Calculated properties

## Ga3PAs2 [C222]
r2SCAN results
cell parameter a: 5.593 Å
lattice parameter b: 16.78 Å
c: 5.595 Å

## Pd6Sn2Te [P-62m], neutral Pd-on-Sn antisite (Pd_Sn), 27-atom cell
r2SCAN+SOC results
near-Fermi-level density of states (DOS, window half-width ≈ 0.4 eV): 0.345 states/eV per atom

## Ag3Zn4Al2 [C2/m], neutral Ag vacancy (next to 2 Ag, 4 Al and 6 Zn), 36-atom cell, from the pure elements
PET-OMat-S (machine-learned potential) results
energy of formation: 0.51 eV

## Mn4CrSe8 [R-3m], neutral Se interstitial (Se_i), 26-atom cell
PBEsol results
maximum host-atom displacement: 0.284 Å

## La2RuAgC [P4/mmm], neutral La-on-Ru antisite, 30-atom cell, from the pure elements
r2SCAN results
energy of formation: 3.37 eV

## (110) VNi surface [P4/mmm], 5.3 Å film
HSE06 results
theoretical band gap Eg: 0.00 eV

## Al5PSb4 [R3m]
r2SCAN results
hole conductivity effective mass (directional harmonic mean): 0.231 m_e

## CoNi3Mn4 [Im-3m]
r2SCAN results
net magnetic moment μ: 2.37 μ_B/atom

## GaNbO4 [I41md]
r2SCAN results
heat of formation: -2.52 eV per atom

## Zr4TaNb3N8 [Amm2], N-site S (S_N) (next to 3 Nb, 1 Ta and 2 Zr), 1 in 16
HSE06 results
near-Fermi-level density of states (DOS, window half-width ≈ 0.4 eV): 0.314 states/eV per atom

## SrPdAg4 [P-6m2]
SOGGA results
near-Fermi-level density of states (DOS, window half-width ≈ 0.4 eV): 0.303 states/eV per atom

## (110) TiNb2V surface [F-43m], 9.0 Å film
BEEF-vdW results
net magnetic moment μ: 0.38 μ_B/atom

## Mg4Pd3 [R-3], neutral vacant Pd site (Va_Pd), 28-atom cell
WC results
remark: doubtful
near-Fermi-level density of states (DOS, window half-width ≈ 0.4 eV): 0.392 states/eV per atom

## PbFe2HfO6 [Pmn21]
HSE06 results
remark: not the ground state
theoretical band gap Eg: 1.87 eV

## AgCo4MnTe2Se6 [R3m]
HSE06 results
net magnetic moment μ: 0.29 μ_B/atom

## (100) Mg2Sn5 surface [P4/mbm], 10.4 Å film
r2SCAN results
surface energy γ: 0.41 J/m²